PBEsol run on the Σ3 (111)[1-10] symmetric tilt grain boundary in rock-salt MgO (remark: not checked against measurements) finished: work of separation, W_sep = 4.09 J m⁻²
RPBE run on Cu-Cu contact between fcc (111) faces with interfacial C at 7.5 at/nm², listed from the bottom up, close-packed rows parallel, the two leads twinned (remark: the same calculation in r2SCAN missed its lab check; an idealized interface; a lower structure may exist) finished: work of separation W_sep at the weakest plane = 1.56 J m⁻²
r2SCAN run on Ir-Ir contact between fcc (111) faces with interfacial H at 6.9 at/nm², written bottom/top, close-packed rows ∥, the two leads aligned with each other (remark: this method missed its lab check; an idealized interface) finished: work of separation W_sep at the weakest plane = 4.11 J m⁻²
r2SCAN run on bcc Mo Σ3[11̄0](552)/(112) ATGB (remark: not checked against measurements) finished: work of separation, W_sep = 4.45 J m⁻²
PBEsol run on symmetric Σ11 (113)/[11̄0] tilt boundary in FCC Rh (remark: not checked against measurements) finished: work of separation, W_sep = 5.26 J m⁻²
PBEsol run on bcc W(110)/Si/bcc W(110) junction with 12.3 Si atoms per nm², stack given from the bottom upwards, close-packed rows aligned (remark: the same calculation in r2SCAN missed its lab check; an idealized interface) finished: work of separation W_sep at the weakest plane = 4.19 J m⁻²
RPBE run on asymmetric Σ3 [11̄0] tilt boundary with (445̄) and (2̄2̄7) boundary planes in NiAl with the CsCl structure (remark: not checked against measurements) finished: work of separation, W_sep = 3.46 J m⁻²
r2SCAN run on the Σ13 (431)[-111] symmetric tilt grain boundary in fcc Ag (remark: not checked against measurements) finished: work of separation, W_sep = 1.63 J m⁻²
r2SCAN run on Σ27 (552)[1-10] symmetric tilt grain boundary in fcc Al (remark: not checked against measurements) finished: work of separation, W_sep = 1.53 J m⁻²